Computed values

DFT-PBE gives tetragonal Sc<sub>2</sub>AlN<sub>3</sub> (space group No. 139) a theoretical energy gap of 0.27 eV. DFT-PBEsol gives rhombohedral ZnCdC<sub>2</sub>O<sub>6</sub> (space group No. 148) (superlattice, 1/1 stacking) a ΔE<sub>f</sub> of -1.46 eV per atom. DFT (r2SCAN) gives trigonal Cs<sub>4</sub>PdPtC<sub>4</sub> (space group No. 164) (superlattice, 1/1 stacking) (remark: doubtful) a hole effective mass (harmonic mean over directions) of 0.500 m_e. DFT-PBE gives hexagonal LaYSc<sub>2</sub>O<sub>6</sub> (space group No. 187) (superlattice, 2/2 stacking) a ρ of 4.738 g/cm³, a mean nearest-neighbor separation of 2.127 Å, an a-axis lattice constant of 3.676 Å, a unit cell dimension c of 24.78 Å, an avg. distance from Y to its 6 NNs of 2.331 Å and an avg. distance from La to its 6 NNs of 2.403 Å. DFT-PBE gives a sheet of HfSeTe (two layers, turned 180°, Te over Se) a density of electronic states g(E) within roughly 0.2 eV on either side of the Fermi level of 0.197 states/eV per atom. SCAN gives a sheet of GaS (two layers, turned 180°, S over a hollow) an ionisation energy of 6.18 eV. DFT-PBEsol predicts that orthorhombic BaPbTi<sub>2</sub>O<sub>6</sub> (space group No. 25) (superlattice, 1/1 stacking) has a ρ of 7.092 g/cm³, a mean nearest-neighbor separation of 2.034 Å, an a-axis lattice constant of 3.932 Å, a cell length b of 5.629 Å, a unit cell dimension c of 5.674 Å and an avg. distance from Ba to its 12 NNs of 2.815 Å. PBE+rVV10L predicts that a 2D form of InGaS<sub>2</sub> (double layer, interlayer rotation 180°, S at the In top site) (remark: doubtful) has an ionisation energy of 6.38 eV. WC gives tetragonal Cu<sub>2</sub>AgIn (space group No. 123) a B<sub>0</sub> of 123 GPa. HSE06+D3(BJ)-ATM gives a 2D form of HfSe<sub>2</sub> an ionisation energy of 6.01 eV. HSE06@PBE predicts that a 2D form of GeSe (180°-twisted bilayer with Ge in the hollow position) has a theoretical minimum direct band gap of 2.284 eV. PBE+D3(BJ) gives a 2D form of TiSe<sub>2</sub> (bilayer, 0° twist, Se atop Ti) an a-axis lattice constant of 3.475 Å, a mean nearest-neighbor separation of 2.545 Å, a geometric thickness (center to center of the outermost atoms) of 9.312 Å and an interlayer separation d (center to center) of 6.173 Å. hybrid DFT (HSE06) gives a 2D form of MgI<sub>2</sub> (180°-twisted bilayer, I-on-I stacking) a theoretical minimum direct band gap of 4.954 eV. SCAN gives monoclinic YScAlInN<sub>4</sub> (space group No. 6) (superlattice, 2/2 stacking) a theoretical energy gap of 1.79 eV. DFT-PBEsol predicts that AgGaO2 (space group P3m1) has an a-axis lattice constant of 3.135 Å, a unit cell dimension c of 6.190 Å, a ρ of 6.604 g/cm³, a mean nearest-neighbor separation of 1.934 Å and an avg. distance from Ag to its 4 NNs of 2.288 Å. DFT-PBE predicts that trigonal CdHgTe<sub>2</sub> (space group No. 156) has a volume of 36.7 Å³/atom.